DFT results

[DFT-PBEsol] NbW8, thin (100)-oriented layer, about 10 Å thick, with Ta for the outermost W: WF = 4.27 eV
[r²SCAN+D3(BJ)-ATM] Sr2Pd2Zn3 (C2/m), (110) slab, 11.4 Å film: WF = 2.67 eV
[DFT-r2SCAN] SrPdSi3 (I4mm), (100) slab, 6.4 Å film: WF = 3.82 eV
[r²SCAN+SOC] Hf2GaC (R-3m), (11-20) slab, 9.8 Å film: WF = 3.47 eV
[DFT-r2SCAN] BaCu4As2 (R-3m), (10-10) slab, 3.6 Å film: WF = 3.61 eV
[DFT-PBEsol] Sr3Mg2Au3Sn (Amm2), (110) slab, 8.2 Å film: WF = 3.00 eV
[DFT-HSE06] Nb6Mo5Ru (Immm), (001) surface, 6.8 Å film: WF = 4.70 eV
[DFT-PBEsol] Zr4AuAs (P4/mcc), (101) slab, 8.4 Å film: WF = 3.71 eV
[HSE12] Y5CS5 (C2/m), (100) slab, 11.5 Å film: WF = 3.05 eV
[DFT-r2SCAN] La2ScGe2 (P4/mbm), (100) slab, 14.9 Å film (remark: doubtful: the smearing may have much effect on the result): WF = 2.40 eV
[r²SCAN+SOC] YRh2Sn (I4/mmm), (100) slab, 8.9 Å film: WF = 3.58 eV
[DFT-HSE06] MgSc3Pd2, thin (110)-oriented layer, about 12 Å thick: WF = 3.63 eV
[DFT-PBEsol] Sc3Pt2Ga3, (10-10) film, about 12 Å thick (on the ordered crystal's own axes): WF = 3.72 eV
[DFT-PBEsol] Mg5Zn (P4/mmm), (110) slab, 6.7 Å film: WF = 3.68 eV
[DFT (LDA)] ordered Bi2Se0.5Te2.5 (C2/m), (010) slab, 6.5 Å film: WF = 4.34 eV
[DFT-PBEsol] Ru2NiGeSi2 (P4/mmm), (110) slab, 4.2 Å film: WF = 4.94 eV